Q: What does HSE give for a neutral vacancy on the Sn sublattice (VSn) in Zn2SnSe4 in P-42m, no. 111 (28-atom supercell)?
A: The theoretical maximum gap around the Fermi energy is 1.595 eV and the theoretical gap between the highest occupied and lowest unoccupied levels is 1.595 eV.

Task: estimate the MACE-MPA-0 (machine-learned potential) result for the neutral O interstitial (O_i) in La3Pt2Zn4 in C2/m, no. 12 (27-atom supercell, referenced to the pure elements).
Answer: energy of formation -4.03 eV

Q: What does GGA-PBEsol give for the PtPd6Ag2(100) surface in C2/m, no. 12 (thickness t = 8.3 Å)?
A: The density of states N(E) averaged over approximately E_F ± 0.2 eV is 1.545 states/eV per atom.

Task: estimate the HISS result for a free-standing 2D crystal of InAlCl6 in C2, no. 5 (2-layer-thick film).
Answer: theoretical smallest direct gap 6.145 eV

Task: estimate the vdW-DF-C09 result for Sc substituting for Ca (8-fold site) in Ca4MgAg5 in P4/mmm (1 in 16).
Answer: density of states N(E) averaged over approximately E_F ± 0.4 eV 0.586 states/eV per atom

Q: What does r²SCAN give for Zr4Ti2NbBi in Amm2, no. 38?
A: The formation energy is -0.05 eV atom⁻¹.

Task: estimate the mBEEF result for the (110) surface of BiAsSe in Pnma (7.0 Å film).
Answer: VBM depth below vacuum 5.01 eV

Q: What does EV93 give for K3AgH4 in Imm2?
A: The optical absorption threshold at 10 per micron is 3.055 eV, the R(589 nm) is 11.51 %, the index of refraction n for 589 nm light is 2.027, the extinction coefficient at 589 nm is 0.000, the index of refraction n for 193 nm light is 1.322 and the extinction coefficient at 193 nm is 0.860.